Q: What does r²SCAN+rVV10 give for La3MoAs5 (space group P1)?
A: The formation energy from the elements is -1.23 eV per atom.

Q: What does r²SCAN+U give for Ba2CoFe2O7 (space group P-421m)?
A: The volume is 16.3 A^3/atom.

Task: estimate the r2SCAN result for LaY2RhAl3Si2 (space group Amm2).
Answer: density 5.07 g/cc, energy relative to competing phases 31 meV atom⁻¹, cohesive energy of the solid 5.04 eV per atom and total density of states (TDOS) at EF 0.28 per eV per atom

Q: What does r2SCAN give for YNi2Al3 (space group P6/mmm)?
A: The formation energy from the elements is -0.69 eV per atom.